First-principles data

formula & system & method & remark & A_iso(²⁵Mg) [MHz] & axial component b of the ²⁵Mg hyperfine tensor (A∥ = A_iso + 2b) [MHz] \\
\hline
rocksalt MgO & F–N complex (F_O–N_O), charge +1, spin 1/2, about C2 symmetry, nucleus: Mg with 5 O at 2.05 to 2.11 Å and 1 N at 2.17 Å, 2.17 Å from the atom with the most spin, mean of 2 alike & r2SCAN on HSE06 geometries & the isotropic part lacks core polarization & -3.51 & -1.77 \\